When an amorphous oxide with a metal composition of In:Ga:Zn = 1:3:6 (pristine) is calculated with HSE06 ΔSCF on r2SCAN geometries (remark: such values missed their lab check; a learned potential made the glass), the change in the mean O 1s − In 3d binding-energy difference relative to crystalline In$_2$O$_3$, highest of 8 quenched samples is 0.33 eV, the spread (1 SD) of the change in the mean O 1s − In 3d core-level binding energy separation among 8 quenched structures is 0.1 eV, the shift of the mean BE(O 1s) − BE(Zn 2p) versus crystalline ZnO, averaged over 8 quenched samples is -0.24 eV, the minimum over 8 quenched samples of the change in the average O 1s minus Zn 2p binding-energy separation relative to crystalline ZnO is -0.28 eV, the change in the mean O 1s − Zn 2p binding-energy difference relative to crystalline ZnO, highest of 8 quenched samples is -0.20 eV and the spread (1 SD) of the change in the mean O 1s − Zn 2p core-level binding energy separation among 8 quenched structures is 0.03 eV.